{"formula": "Rb2Gd4Cu4S9", "sg": "C2/m", "xc": "r2SCAN meta-GGA", "mean net atomic charge of Rb from Bader analysis [e]": 0.82, "mean net atomic charge of Gd from Bader analysis [e]": 1.89, "mean net atomic charge of Cu from Bader analysis [e]": 0.46, "mean net atomic charge of S from Bader analysis [e]": -1.23}
{"formula": "Ca2Ir3CuSn4", "sg": "P-4m2", "xc": "r2SCAN meta-GGA", "mean net atomic charge of Ca from Bader analysis [e]": 1.46, "mean net atomic charge of Ir from Bader analysis [e]": -1.46, "mean net atomic charge of Cu from Bader analysis [e]": -0.16, "mean net atomic charge of Sn from Bader analysis [e]": 0.40}
{"formula": "CrRh2Au", "sg": "P4/mmm", "xc": "r2SCAN meta-GGA", "mean net atomic charge of Cr from Bader analysis [e]": 0.91, "mean net atomic charge of Rh from Bader analysis [e]": -0.37, "mean net atomic charge of Au from Bader analysis [e]": -0.17}
{"formula": "Sc6C2PSe3", "sg": "C2/m", "xc": "r2SCAN meta-GGA", "mean net atomic charge of Sc from Bader analysis [e]": 1.72, "mean net atomic charge of C from Bader analysis [e]": -2.23, "mean net atomic charge of P from Bader analysis [e]": -1.80, "mean net atomic charge of Se from Bader analysis [e]": -1.36}
{"formula": "Fe4GaGe3", "sg": "R3", "xc": "r2SCAN meta-GGA", "mean net atomic charge of Fe from Bader analysis [e]": 0.15, "mean net atomic charge of Ga from Bader analysis [e]": 0.13, "mean net atomic charge of Ge from Bader analysis [e]": -0.24}
{"formula": "FrK4Br5", "sg": "Immm", "xc": "r2SCAN+rVV10", "mean net atomic charge of Fr from Bader analysis [e]": 0.82, "mean net atomic charge of K from Bader analysis [e]": 0.85, "mean net atomic charge of Br from Bader analysis [e]": -0.84}
{"formula": "K3Ca2BiO6", "sg": "C2/m", "xc": "r2SCAN meta-GGA", "mean net atomic charge of K from Bader analysis [e]": 0.82, "mean net atomic charge of Ca from Bader analysis [e]": 1.56, "mean net atomic charge of Bi from Bader analysis [e]": 2.45, "mean net atomic charge of O from Bader analysis [e]": -1.34}
{"formula": "Zr2CoIrBi2", "sg": "Pm", "xc": "r2SCAN meta-GGA", "mean net atomic charge of Zr from Bader analysis [e]": 1.57, "mean net atomic charge of Co from Bader analysis [e]": -0.91, "mean net atomic charge of Ir from Bader analysis [e]": -1.66, "mean net atomic charge of Bi from Bader analysis [e]": -0.29}
{"formula": "CaRhSb2", "sg": "R3m", "xc": "r2SCAN+rVV10", "mean net atomic charge of Ca from Bader analysis [e]": 1.37, "mean net atomic charge of Rh from Bader analysis [e]": -0.70, "mean net atomic charge of Sb from Bader analysis [e]": -0.34}
{"formula": "K3CaMg2H9", "sg": "P-3m1", "xc": "r2SCAN meta-GGA", "mean net atomic charge of K from Bader analysis [e]": 0.80, "mean net atomic charge of Ca from Bader analysis [e]": 1.48, "mean net atomic charge of Mg from Bader analysis [e]": 1.66, "mean net atomic charge of H from Bader analysis [e]": -0.80}
{"formula": "Tl2PbHgCl4", "sg": "C2/m", "xc": "r2SCAN+rVV10", "mean net atomic charge of Tl from Bader analysis [e]": 0.71, "mean net atomic charge of Pb from Bader analysis [e]": 1.32, "mean net atomic charge of Hg from Bader analysis [e]": 0.04, "mean net atomic charge of Cl from Bader analysis [e]": -0.70}
{"formula": "KCrGeS3", "sg": "P2_1/m", "xc": "r2SCAN meta-GGA", "mean net atomic charge of K from Bader analysis [e]": 0.83, "mean net atomic charge of Cr from Bader analysis [e]": 1.42, "mean net atomic charge of Ge from Bader analysis [e]": 0.75, "mean net atomic charge of S from Bader analysis [e]": -1.00}
{"formula": "Sr2ScCrAsO3", "sg": "P4/nmm", "xc": "r2SCAN meta-GGA", "mean net atomic charge of Sr from Bader analysis [e]": 1.55, "mean net atomic charge of Sc from Bader analysis [e]": 2.00, "mean net atomic charge of Cr from Bader analysis [e]": 0.74, "mean net atomic charge of As from Bader analysis [e]": -1.47, "mean net atomic charge of O from Bader analysis [e]": -1.46}
{"formula": "Sc2MnFeSi2C", "sg": "Cm", "xc": "r2SCAN meta-GGA", "mean net atomic charge of Sc from Bader analysis [e]": 1.63, "mean net atomic charge of Mn from Bader analysis [e]": 0.26, "mean net atomic charge of Fe from Bader analysis [e]": -0.04, "mean net atomic charge of Si from Bader analysis [e]": -0.91, "mean net atomic charge of C from Bader analysis [e]": -1.66}
{"formula": "ScIr2Ga2", "sg": "P4/mbm", "xc": "r2SCAN meta-GGA", "mean net atomic charge of Sc from Bader analysis [e]": 1.50, "mean net atomic charge of Ir from Bader analysis [e]": -1.29, "mean net atomic charge of Ga from Bader analysis [e]": 0.55}
{"formula": "Fr2NiO2", "sg": "I4/mmm", "xc": "r2SCAN+U+rVV10", "mean net atomic charge of Fr from Bader analysis [e]": 0.83, "mean net atomic charge of Ni from Bader analysis [e]": 0.74, "mean net atomic charge of O from Bader analysis [e]": -1.20}
{"formula": "Rb3MnSc2Se6", "sg": "C2/m", "xc": "r2SCAN+rVV10", "mean net atomic charge of Rb from Bader analysis [e]": 0.77, "mean net atomic charge of Mn from Bader analysis [e]": 1.24, "mean net atomic charge of Sc from Bader analysis [e]": 1.82, "mean net atomic charge of Se from Bader analysis [e]": -1.20}
{"formula": "Hf6Pd7Ga16", "sg": "Fm-3m", "xc": "r2SCAN meta-GGA", "mean net atomic charge of Hf from Bader analysis [e]": 1.31, "mean net atomic charge of Pd from Bader analysis [e]": -1.04, "mean net atomic charge of Ga from Bader analysis [e]": -0.03}
{"formula": "CaLaN", "sg": "P4/nmm", "xc": "r2SCAN+rVV10", "mean net atomic charge of Ca from Bader analysis [e]": 0.95, "mean net atomic charge of La from Bader analysis [e]": 0.93, "mean net atomic charge of N from Bader analysis [e]": -1.88}
{"formula": "6H-Ba3InRu2O9", "xc": "r2SCAN meta-GGA", "mean net atomic charge of Ba from Bader analysis [e]": 1.61, "mean net atomic charge of In from Bader analysis [e]": 2.02, "mean net atomic charge of Ru from Bader analysis [e]": 1.93, "mean net atomic charge of O from Bader analysis [e]": -1.19}
{"formula": "CrV2Se4S2", "sg": "P3m1", "xc": "r2SCAN+rVV10", "mean net atomic charge of Cr from Bader analysis [e]": 1.35, "mean net atomic charge of V from Bader analysis [e]": 1.35, "mean net atomic charge of Se from Bader analysis [e]": -0.67, "mean net atomic charge of S from Bader analysis [e]": -0.69}
{"formula": "Nb2CoRh", "sg": "P4/mmm", "xc": "r2SCAN meta-GGA", "mean net atomic charge of Nb from Bader analysis [e]": 0.91, "mean net atomic charge of Co from Bader analysis [e]": -0.79, "mean net atomic charge of Rh from Bader analysis [e]": -1.04}
{"formula": "Ca2NiAs2", "sg": "C2/m", "xc": "r2SCAN meta-GGA", "mean net atomic charge of Ca from Bader analysis [e]": 1.41, "mean net atomic charge of Ni from Bader analysis [e]": -0.37, "mean net atomic charge of As from Bader analysis [e]": -1.23}
{"formula": "KSrB12", "sg": "Fm-3m", "xc": "r2SCAN meta-GGA", "mean net atomic charge of K from Bader analysis [e]": 0.79, "mean net atomic charge of Sr from Bader analysis [e]": 1.55, "mean net atomic charge of B from Bader analysis [e]": -0.19}
{"formula": "InGa2Cl7", "sg": "Pna2_1", "xc": "r2SCAN+rVV10", "mean net atomic charge of In from Bader analysis [e]": 0.85, "mean net atomic charge of Ga from Bader analysis [e]": 1.65, "mean net atomic charge of Cl from Bader analysis [e]": -0.59}
{"formula": "Mo2NiPd6", "sg": "Fmmm", "xc": "r2SCAN meta-GGA", "mean net atomic charge of Mo from Bader analysis [e]": 0.86, "mean net atomic charge of Ni from Bader analysis [e]": 0.09, "mean net atomic charge of Pd from Bader analysis [e]": -0.30}
{"formula": "AgBi2RuO6", "sg": "R3", "xc": "r2SCAN meta-GGA", "mean net atomic charge of Ag from Bader analysis [e]": 0.69, "mean net atomic charge of Bi from Bader analysis [e]": 1.98, "mean net atomic charge of Ru from Bader analysis [e]": 2.01, "mean net atomic charge of O from Bader analysis [e]": -1.11}
{"formula": "TaV2Sb", "sg": "P4_2/mmc", "xc": "r2SCAN meta-GGA", "mean net atomic charge of Ta from Bader analysis [e]": 0.29, "mean net atomic charge of V from Bader analysis [e]": 0.48, "mean net atomic charge of Sb from Bader analysis [e]": -1.24}
{"formula": "KPd2Se3", "sg": "R-3m", "xc": "r2SCAN+rVV10", "mean net atomic charge of K from Bader analysis [e]": 0.82, "mean net atomic charge of Pd from Bader analysis [e]": 0.16, "mean net atomic charge of Se from Bader analysis [e]": -0.38}
{"formula": "TiTa2Sn", "sg": "P4/mmm", "xc": "r2SCAN meta-GGA", "mean net atomic charge of Ti from Bader analysis [e]": 1.07, "mean net atomic charge of Ta from Bader analysis [e]": -0.01, "mean net atomic charge of Sn from Bader analysis [e]": -1.04}
{"formula": "Au2HfGa", "sg": "I4/mmm", "xc": "r2SCAN meta-GGA", "mean net atomic charge of Au from Bader analysis [e]": -0.97, "mean net atomic charge of Hf from Bader analysis [e]": 1.81, "mean net atomic charge of Ga from Bader analysis [e]": 0.13}
{"formula": "SrRuZn3", "sg": "C2/m", "xc": "r2SCAN meta-GGA", "mean net atomic charge of Sr from Bader analysis [e]": 1.33, "mean net atomic charge of Ru from Bader analysis [e]": -0.89, "mean net atomic charge of Zn from Bader analysis [e]": -0.15}